1. GdPt₃Cd₆ (space group P-6m2, #187): a learned potential, which relaxed it where DFT didn't relaxed volume (MLIP only) 20.33 Å^3/atom, formation energy from geometry optimization with a machine learning interatomic potential alone -0.382 eV/atom, ML-predicted energy above hull at the ML-relaxed geometry 83 meV per atom
2. Ba₂Re₂O₉ (space group R-3, #148): a learned potential, which relaxed it where DFT didn't relaxed volume (MLIP only) 16.85 Å^3/atom, formation energy from geometry optimization with a machine learning interatomic potential alone -2.052 eV/atom, ML-predicted energy above hull at the ML-relaxed geometry 228 meV per atom